formula	case	functional	remark	result
elementary step AlHI₂* → AlHI* + I* at the Al/Rh-terminated (110) surface of RhAl	-	rev-vdW-DF2	this method missed its lab check	energy of the transition state relative to the gas-phase reactant -2.99 eV
the reaction Mo(C6H6)2* → Mo(C6H6)* + C6H6* on Mo(110) precovered with 4.6 H per nm²	1.75 nm² cell	rev-vdW-DF2	this method missed its lab check on clean surfaces' barriers; a lower path, on which other bonds change too, may exist; the path may rise further; any barrier to entering the layer is left out; only an estimate, as no saddle converged	energy of the transition state relative to the gas-phase reactant -0.80 eV
the reaction Si2H6* → SiH3SiH2* + H* on Cu(111)	-	RPBE//rev-vdW-DF2	it probably has a faster way to split	energy of the transition state relative to the gas-phase reactant 0.21 eV
reaction Ni(iPr-amd)2* → Ni(CH3CH(CH3)NC(CH2)NCH(CH3)CH3)(iPr-amd)* + H* on Ni/Si-terminated NiSi(111) precovered with 2.6 H per nm²	1.54 nm² cell, iPr-amd: N,N'-diisopropylacetamidinate	r2SCAN+rVV10//rev-vdW-DF2	the same calculation in rev-vdW-DF2 missed its lab check on clean surfaces' barriers; the layer rearranges into a higher form than its reference, and a lower one may exist	energy of the transition state relative to the gas-phase reactant -2.04 eV
reaction Ni(acac)2* → Ni(acac)* + acac* on Al/Ni-terminated NiAl(110) precovered with 12.2 Al per nm²	1.64 nm² cell, acac: acetylacetonate	optB88-vdW//rev-vdW-DF2	the same calculation in rev-vdW-DF2 missed its lab check on clean surfaces' barriers; the barrier may be far too high, as the path may not begin at the reactant's lowest pose; the saddle has no imaginary mode on a rigid slab; the saddle is mainly another motion than the bond's breaking	energy of the transition state relative to the gas-phase reactant -3.08 eV
the reaction AlH3(N(CH3)3)* → AlH2(N(CH3)3)* + H* on Al/Sc-terminated Al3Sc(111) precovered with 16.4 Al per nm²	1.16 nm² cell	rev-vdW-DF2	this method missed its lab check on clean surfaces' barriers; the barrier may be too high, as the path starts above the reactants' lowest state; the surface itself rearranges	energy of the transition state relative to the gas-phase reactant -0.74 eV
Si₂Cl₆(ads) → 2 SiCl₃(ads) on CoSi(100) with Co/Si termination	-	RPBE//rev-vdW-DF2	-	energy of the transition state relative to the gas-phase reactant 0.61 eV
surface reaction SiH₂F₂_ads → SiH₂F_ads + F_ads on single-crystal Ru(0001)	-	r2SCAN+rVV10//rev-vdW-DF2	the same calculation in rev-vdW-DF2 missed its lab check; the path may rise further; it probably has a faster way to split; only an estimate, as no saddle converged; a reactant or product has no intact minimum	energy of the transition state relative to the gas-phase reactant -0.28 eV
elementary step *NH₃ → *NH₂ + *H on Ir(111) in the presence of 1.9 adsorbed MeCp per nm²	A = 1.61 nm²	r2SCAN+rVV10//rev-vdW-DF2	the same calculation in rev-vdW-DF2 missed its lab check on clean surfaces' barriers; any barrier to entering the layer is left out	energy of the transition state relative to the gas-phase reactant 0.13 eV
the reaction HCOOH* → HCO* + OH* on Rh(111) precovered with 6.0 CO per nm²	1.01 nm² cell	rev-vdW-DF2	this method missed its lab check on clean surfaces' barriers; the barrier may be too high, as the path starts above the reactants' lowest state; any barrier to entering the layer is left out	energy of the transition state relative to the gas-phase reactant -0.22 eV
bond cleavage in adsorbed SiCl₃N(C(CH₃)(NCH(CH₃)₂))(CH(CH₃)₂) yielding the adsorbates iPr-amd and SiCl₃ on silicon-terminated CoSi₂(111)	iPr-amd: N,N'-diisopropylacetamidinate	RPBE//rev-vdW-DF2	a lower path, on which other bonds change too, may exist	energy of the transition state relative to the gas-phase reactant 3.93 eV
decomposition of MoO₂Cl₂* to MoO₂Cl* + Cl* over silicon-terminated tetragonal MoSi₂(112) with preadsorbed hydrogen (7.3 atoms/nm²)	A = 1.24 nm²	rev-vdW-DF2	this method missed its lab check on clean surfaces' barriers; the surface itself rearranges; the layer rearranges into a higher form than its reference, and a lower one may exist	energy of the transition state relative to the gas-phase reactant -2.72 eV; energy of the transition state less that on the clean surface, both relative to the gas 0.05 eV
reaction Cu(acac)2* → Cu(acac)* + acac* on Al-terminated θ-CuAl2(001) precovered with 1.1 acac per nm²	1.83 nm² cell, acac: acetylacetonate	optB88-vdW//rev-vdW-DF2	the same calculation in rev-vdW-DF2 missed its lab check on clean surfaces' barriers; the barrier may be far too high, as the path may not begin at the reactant's lowest pose; the surface itself rearranges	energy of the transition state relative to the gas-phase reactant -3.96 eV
SiCl₃OC(CH₃)(CHC(CH₃)(O))(a) fragmentation to acac(a) + SiCl₃(a) on (011)-oriented PtSi with a terminating layer of Si (axes chosen so that b < a < c)	acac: acetylacetonate	RPBE//rev-vdW-DF2	only an estimate, as no saddle converged	energy of the transition state relative to the gas-phase reactant 0.35 eV
loss of one H from SiH₃OC(CH₃)(CHC(CH₃)(O))* to form SiH₂OC(CH₃)(CHC(CH₃)(O))* and H* on cobalt (0001)	-	optB88-vdW//rev-vdW-DF2	the same calculation in rev-vdW-DF2 missed its lab check; the path may rise further; it probably has a faster way to split; only an estimate, as no saddle converged; further bonds break past the saddle	energy of the transition state relative to the gas-phase reactant -0.74 eV
elementary step SiHI₃* + * → SiI₃* + H* on NbSi₂(10-12) with Si termination	-	rev-vdW-DF2	this method missed its lab check; the path may rise further; only an estimate, as no saddle converged	energy of the transition state relative to the gas-phase reactant -1.35 eV